Computed values

Q: What does MACE-MPA-0 (machine-learned potential) give for YMnIr₂Al (I4̄m2, #119) (remark: not the ground state)?
A: The shear modulus (Hill average) is 37.48 GPa, the Young's modulus (Hill average) is 102.3 GPa, the elastic constant C11 is 167.0 GPa, the elastic constant C12 is 92.80 GPa, the elastic constant C13 is 111.0 GPa and the elastic constant C33 is 176.5 GPa.

Task: estimate the PET-OMAD-S (machine-learned potential) result for Zr₃Ag₃Cu₂ (P6̄2m, #189).
Answer: shear modulus (Hill average) 29.90 GPa, Young's modulus (Hill average) 82.29 GPa, elastic constant C11 178.8 GPa, elastic constant C12 75.24 GPa, elastic constant C13 110.4 GPa and elastic constant C33 105.9 GPa

Task: estimate the Stillinger-Weber (force field) result for Cd₄Zn₂STe₅ (P3m1, #156).
Answer: shear modulus (Hill average) 21.51 GPa, Young's modulus (Hill average) 56.32 GPa, elastic constant C11 80.57 GPa, elastic constant C12 36.19 GPa, elastic constant C13 31.38 GPa and elastic constant C33 83.29 GPa

Q: What does MACE-MPA-0 (machine-learned potential) give for Y₃Co₂Zn (P4/mmm, #123)?
A: The shear modulus (Hill average) is 38.03 GPa, the Young's modulus (Hill average) is 98.11 GPa, the elastic constant C11 is 136.0 GPa, the elastic constant C12 is 48.58 GPa, the elastic constant C13 is 51.38 GPa and the elastic constant C33 is 126.6 GPa.

Task: estimate the PET-OMat-S (machine-learned potential) result for ScGaAl₂N₄ (Pm, #6).
Answer: shear modulus (Hill average) 85.49 GPa, Young's modulus (Hill average) 219.1 GPa, Poisson's ratio (Hill average) 0.281, longitudinal speed of sound in a polycrystal 8.443 km/s, transverse speed of sound in a polycrystal 4.658 km/s and elastic Debye temperature 678.1 K

Q: What does SevenNet-0 (machine-learned potential) give for NbRh₃Al₂ (P4/mmm, #123)?
A: The shear modulus (Hill average) is 48.11 GPa, the Young's modulus (Hill average) is 134.8 GPa, the elastic constant C11 is 282.2 GPa, the elastic constant C12 is 197.8 GPa, the elastic constant C13 is 203.2 GPa and the elastic constant C33 is 272.3 GPa.

Task: estimate the MACE-MPA-0 (machine-learned potential) result for ZrZnAg (P4/nmm, #129).
Answer: shear modulus (Hill average) 30.13 GPa, Young's modulus (Hill average) 80.91 GPa, elastic constant C11 115.0 GPa, elastic constant C12 58.16 GPa, elastic constant C13 80.09 GPa and elastic constant C33 106.0 GPa

Task: estimate the r²SCAN+D3(BJ) result for In2IBr (P-1) (remark: doubtful: it relaxed to a cell whose proportions differ from the given one's by over 8%).
Answer: shear modulus (Hill average) 6.96 GPa, Young's modulus (Hill average) 17.94 GPa and Poisson's ratio (Hill average) 0.289